DFT results

the (010) YZr5N6 surface (#12) (d_slab = 9.7 Å) was studied in DFT-LDA, where its work function φ equals 3.24 eV.

Ag substituting for Ni (14-fold site) in ScNi5Al4 (P4/mmm) (1 in 20) was studied in r2SCAN meta-GGA, where its electronic density of states near the Fermi level (within about 0.4 eV) equals 0.468 states/eV per atom.

Within HSE06 hybrid DFT, the point defect V(Li) (q = 0) in LiAgCl2 (#122) (supercell of 32 atoms) is found to have a calculated largest energy gap near the Fermi level of 3.873 eV, a calculated energy gap between occupied and unoccupied states of 0.000 eV, a total spin moment per cell of 1 μ_B and a largest local magnetic moment (spin contribution) of 0.142 μ_B.

Within r2SCAN+D3(BJ), the point defect Cl(Se) (next to 1 Ir and 2 Sn) in IrSnSe4 (#12) (1/24 substitution) is found to have a substitution energy E_sub of -1.26 eV.

The point defect Ca(Mg) in MgCeNi4 (#216) (1/8 substitution) was studied in HSE06 hybrid DFT (remark: doubtful: the moment doesn't fit the electron count, so bands are partly filled on this k-mesh), where its calculated energy gap between occupied and unoccupied states equals 0.000 eV, its total spin moment per cell equals 2.75 μ_B and its largest local magnetic moment (spin contribution) equals 0.613 μ_B.

Within r2SCAN meta-GGA, Cu substituting for Zn (site 1 of 4) in ZrTi3Zn8 (P3m1) (1 in 24) is found to have an electronic density of states near the Fermi level (within about 0.4 eV) of 0.450 states/eV per atom, a degree of spin polarisation around E_F of -5.02 %, a total spin moment per cell of 16.63 μ_B and a largest local magnetic moment (spin contribution) of 1.447 μ_B.

the (101) CoNbGe2 surface (#129) (d_slab = 13.5 Å) was studied in DFT-LDA, where its work function φ equals 4.95 eV.

A sheet of Hf2TaSn2Se10 (#12) (1L) was studied in rVV10, where its cleavage energy equals 0.38 J/m².

Ba2Sr4Te5S (P-1) was studied in HSE06 hybrid DFT, where its average distance d_avg from Te to the 6 nearest atoms equals 3.389 Å.

Within HSE06 hybrid DFT, the (010) surface of Mg2SiO4 (Fddd) (7.0 Å film) is found to have an IP of 8.28 eV.

TlHF2 (#12) was studied in WC (remark: doubtful), where its direction-averaged hole mass m_h (harmonic mean) equals 3.085 mₑ.

Within mBEEF, PtSnNb2S8 (#6) is found to have an electronic density of states near the Fermi level (within about 0.4 eV) of 0.311 states/eV per atom.